{"compound": "GaInAsSb", "space_group": "Pmm2", "system": "neutral As-on-Sb antisite, 32-atom cell, from the pure elements", "method": "PET-OMAD-S (machine-learned potential)", "formation energy [eV]": -0.3}
{"compound": "tantalum tungsten carbide TaWC", "space_group": "P3m1, no. 156", "system": "neutral carbon vacancy (V_C), 27-atom cell", "method": "PBE", "mean radial displacement of the defect's first coordination shell (positive outward) [angstrom]": 0.023, "largest host-atom relaxation distance [angstrom]": 0.044}
{"compound": "Au2O3", "space_group": "Fdd2", "system": "(010) surface, 9.7 Å film", "method": "PW91", "electron affinity [eV]": 6.3}
{"compound": "InSn", "space_group": "C2/m", "system": "(010) surface, 5.7 Å film", "method": "PBE", "remark": "doubtful: the average over energy may be far from the value at the Fermi level itself, and can even change the other way", "density of states within about 0.2 eV of the Fermi energy [states/eV per atom]": 0.434}
{"compound": "nickel telluride NiTe2", "system": "(10-10) film, about 10 Å thick, with I for the outermost Te", "method": "PBEsol", "remark": "doubtful", "minimum distance d_min from a substitution site to any atom in the rest of the slab [angstrom]": 2.563}
{"compound": "cadmium manganese telluride Cd3MnTe4", "space_group": "Pmm2, no. 25", "system": "substitutional iodine on the tellurium site (I_Te) (next to 3 Cd and 1 Mn), 1 in 16", "method": "PBEsol", "remark": "doubtful", "net spin magnetization integrated over the cell [μB]": 0.086, "max. atomic spin moment ms [μB]": 4.011}
{"compound": "magnesium indium aluminum silicide MgInAl2Si2", "space_group": "Pmn21, no. 31", "system": "(1 0 0) surface plane, 4.0 Å film", "method": "PET-MAD-S 1.6 (machine-learned potential)", "surface energy per unit area [J m-2]": 0.7}
{"compound": "Sn4GeSi3", "space_group": "Pmm2", "method": "SevenNet-l3i5+D3(BJ) (machine-learned potential)", "Hill-averaged shear modulus GH [GPa]": 22.42, "VRH Young's modulus [GPa]": 60.02, "Hill-averaged Poisson ratio": 0.339, "Vickers hardness HV from an empirical formula [GPa]": 3.385}
{"compound": "Zr3CN2", "space_group": "I4/mmm, no. 139", "system": "substitutional oxygen on the nitrogen site (O_N), 1 in 10", "method": "PBEsol", "density of states within about 0.4 eV of the Fermi energy [states/eV per atom]": 0.256}
{"compound": "lithium magnesium tin germanide Li2MgSnGe2", "space_group": "R3m, no. 160", "system": "(11-20) surface plane, 6.8 Å film", "method": "PBE", "work function [eV]": 4.1}
{"compound": "α-TiNI", "space_group": "Pmmn", "system": "neutral I-on-Ti antisite, 24-atom cell", "method": "PBE+D3(BJ)", "remark": "doubtful", "net spin magnetization integrated over the cell [μB]": 0.223, "max. atomic spin moment ms [μB]": 0.030}
{"compound": "chalcopyrite GaCuSe2", "space_group": "I-42d, no. 122", "system": "(1 1 0) surface plane, 4.0 Å film", "experimental value": "bulk GaCuSe2 (chalcopyrite, I-42d): band gap = 1.65 eV", "method": "PBE", "calculated band-gap energy [eV]": 1.9}
{"compound": "Ba3P4", "space_group": "Cc", "system": "neutral H interstitial, 28-atom cell, P-rich", "method": "PBE+D3(BJ)", "remark": "doubtful: it includes the strain energy of another functional's geometry", "formation energy [eV]": 0.5}
{"compound": "barium silver tin sulfide BaAg2SnS4", "space_group": "I222, no. 23", "system": "(0 1 0) surface plane, 3.6 Å film", "method": "HSEsol", "ionisation energy [eV]": 6.6}
{"compound": "tungsten molybdenum sulfide WMo3S8", "space_group": "Pm, no. 6", "method": "SevenNet-l3i5+D3(BJ) (machine-learned potential)", "wavenumber of the lowest-lying optical phonon at the Brillouin zone centre (negative if imaginary) [cm⁻¹]": 68.46}
{"compound": "HfTiO4", "space_group": "C2/m", "experimental value": "HfTiO4 (Pbcn): density = 7.21 g/cm³", "method": "PBEsol", "length of lattice vector a [angstrom]": 10.77, "b-axis lattice constant [angstrom]": 3.885, "lattice parameter c [angstrom]": 7.753, "density [g/cc]": 6.377, "average distance from each atom to its closest neighbor [angstrom]": 1.961, "conventional unit cell angle β [degrees]": 111.2}
{"compound": "tantalum tungsten molybdenum nitride Ta2WMoN4", "space_group": "P-6m2, no. 187", "system": "neutral tungsten vacancy (V_W), 32-atom cell", "method": "PBE", "mean radial displacement of the defect's first coordination shell (positive outward) [angstrom]": 0.060, "largest host-atom relaxation distance [angstrom]": 0.195}
{"compound": "HfZrO4", "space_group": "P21/c", "method": "PBE", "remark": "doubtful: it includes the strain energy of another functional's geometry", "E_form [eV/atom]": -3.4}
{"compound": "Pt2GeSi", "space_group": "Pmma, no. 51", "system": "(1 0 0) surface plane, 4.9 Å film", "method": "PBEsol", "surface energy per unit area [J m-2]": 0.8}
{"compound": "Cd2P3I", "space_group": "C2/c, no. 15", "system": "(0 0 1) surface plane, 11.1 Å film", "method": "SCAN", "electron affinity [eV]": 5.0}
{"compound": "iridium oxide IrO2", "space_group": "P42/mnm, no. 136", "experimental value": "formation enthalpy = -249.4 kJ/mol", "method": "PBEsol", "remark": "doubtful: it includes the strain energy of another functional's geometry", "E_form [eV/atom]": -0.9}
{"compound": "CdZnO2", "space_group": "Pmc21", "method": "PBE", "volume [Å3/atom]": 15}
{"compound": "TiSSe", "space_group": "P-3m1, no. 164", "method": "PET-MAD-S 1.6 (machine-learned potential)", "remark": "doubtful: it includes the strain energy of another functional's geometry", "E_form [eV/atom]": -1.3}
{"compound": "TiSiC2", "space_group": "P63mc, no. 186", "method": "r²SCAN", "calculated maximum gap around the Fermi energy [eV]": 1.193, "calculated electronic gap between occupied and empty levels [eV]": 1.193}
{"compound": "B11 TiAg", "space_group": "P4/nmm", "system": "Hf substituting for Ti, 25% Hf", "method": "PBEsol", "density of states within about 0.4 eV of the Fermi energy [states/eV per atom]": 0.551}
{"compound": "Y3ScB8", "space_group": "P6/mmm", "method": "MACE-MPA-0 (machine-learned potential)", "E_form [eV/atom]": -0.6}
{"compound": "NiSi", "system": "(100) film, about 10 Å thick", "method": "LDA", "density of states within about 0.2 eV of the Fermi energy [states/eV per atom]": 0.422}
{"compound": "Si6Ge5C", "space_group": "Cm, no. 8", "system": "neutral helium in an interstitial position (He_i), 36-atom cell, from the pure elements", "method": "r²SCAN", "formation energy [eV]": 1.2}
{"compound": "Ni2Co2GeSi3", "space_group": "Pm, no. 6", "method": "r²SCAN", "density of states within about 0.4 eV of the Fermi energy [states/eV per atom]": 0.324}
{"compound": "titanium nickel germanide TiNiGe2", "space_group": "Pmn21, no. 31", "system": "(1 0 0) surface plane, 9.7 Å film", "method": "PBEsol", "average distance from each atom to its closest neighbor [angstrom]": 2.455, "slab thickness d between the centres of the outermost atoms [angstrom]": 8.154, "smallest interatomic separation [angstrom]": 2.338}
{"compound": "Si2N2O", "space_group": "Cmc21", "system": "(110) surface, 14.1 Å film", "method": "PBE", "ionisation energy [eV]": 6.9}
{"compound": "SnTiP2N6", "space_group": "Imm2, no. 44", "method": "PET-OMat-S (machine-learned potential)", "Hill-averaged shear modulus GH [GPa]": 71.62, "VRH Young's modulus [GPa]": 187.7, "highest Γ-point phonon frequency of the simulation cell [cm⁻¹]": 1049, "ΔE_mix vs. Amm2 TiPN3 and Amm2 SnPN3 [meV/atom]": 9.476, "Hill-averaged Poisson ratio": 0.310, "polycrystalline longitudinal sound velocity [km/s]": 8.253}